DFT results

1. tetragonal Ta$_{4}$Mo$_{3}$ (space group I4/mmm, no. 139), Zr$_{\mathrm{Ta}}$ (14-fold site), 1 of 20 replaced: DFT (r2SCAN) substitution energy 0.74 eV
2. monoclinic SrCaMg$_{4}$O$_{6}$ (space group C2/m, no. 12): rigid-ion Morse (force field) shear modulus (Hill average) 52.92 GPa, Young's modulus (Hill average) 137.8 GPa, highest zone-centre vibration of the computed cell 657.5 cm⁻¹, Poisson's ratio (Hill average) 0.302, longitudinal speed of sound in a polycrystal 7.093 km/s, transverse speed of sound in a polycrystal 3.776 km/s
3. monoclinic BaCuBSe$_{3}$ (001) surface (space group C2/m, no. 12), 14.1 Å thick film: PET-OMat-S (machine-learned potential) surface energy 0.08 J/m²
4. Ba7F12Cl2 (space group P-6), neutral F vacancy (next to 4 Ba and 5 F), 42-atom cell: DFT-PBEsol net spin moment of the cell 1 μB, largest spin moment on one atom 0.043 μB